Simulation summary

compound; symmetry; system; functional; remark; maximum phonon energy [meV]
LaPt4In; F-43m; -; PBEsol + spin-orbit coupling; -; 28
ordered Zr₀.₅Ti₀.₅Sb₀.₅P₀.₅; P6₃mc; -; DFT (r2SCAN); -; 48
Ta4GaC3; P63/mmc; -; DFT (r2SCAN); -; 85
pyrite-type SiP2; Pa-3; -; DFT (r2SCAN); -; 62
AsTe; Fm3̄m; -; PBEsol + spin-orbit coupling; -; 20
AlAs (aluminum arsenide); -; conduction electrons; PBEsol on HSE06 bands; The power factor isn't converged with the carriers' mesh of wavevectors; 49
YLa₂O₃; P3̄m1; -; DFT (r2SCAN); -; 49
Rh₂CaB₂; Fddd; -; DFT (r2SCAN); -; 99
In₇Mg; Fm3̄m; -; DFT (r2SCAN); -; 19
NiTiY; P4/nmm; -; DFT (r2SCAN); -; 35
ordered Ta₀.₅Nb₀.₅Pt; Cmmm; -; PBEsol + spin-orbit coupling; -; 32
Ru₂B₃; P6₃/mmc; -; DFT (r2SCAN); -; 94
1T-ZrSe2; P-3m1; holes; PBEsol on HSE06 bands + spin-orbit coupling; -; 31
Zn₃Pt₂NiY₃; P6̄2m; -; DFT (r2SCAN); -; 25
C15 Mg₂Th; -; -; DFT (r2SCAN); -; 42
Ni2ZrAl; Fm-3m; -; DFT (r2SCAN); -; 39
Ag₂SrGe₂; I4/mmm; -; DFT (r2SCAN); -; 29
Mg2IrAg2; I4/mmm; -; PBEsol + spin-orbit coupling; -; 40
Zn₄MnHf₅; P4/mmm; -; DFT (r2SCAN); -; 32
S-Al₂CuMg; -; -; DFT (r2SCAN); -; 42
Zn₄La; Cmcm; -; DFT (r2SCAN); -; 27
C15 Pd₂Sr; -; -; DFT (r2SCAN); -; 26
ordered W₀.₇₅Mo₀.₂₅; P4/mmm; -; PBEsol + spin-orbit coupling; -; 33
delafossite silver aluminate; R3̄m; conduction electrons; PBEsol on HSE06 bands; -; 98
In₂Ca₄N; I4₁/amd; -; DFT (r2SCAN); -; 53
CaPdCd; Pnma; -; DFT (r2SCAN); -; 23
In₅Pd₂Sr; Immm; -; DFT (r2SCAN); -; 27
Heusler SnPd₂Tm; -; -; DFT (r2SCAN); -; 19
Ti2CN; P4/mmm; -; DFT (r2SCAN); -; 91
NbZr₃C₂N₂; R3̄m; -; DFT (r2SCAN); -; 79
Au₂Ca; Imma; -; DFT (r2SCAN); -; 26
B19 WIr; Pmma; -; DFT (r2SCAN); -; 27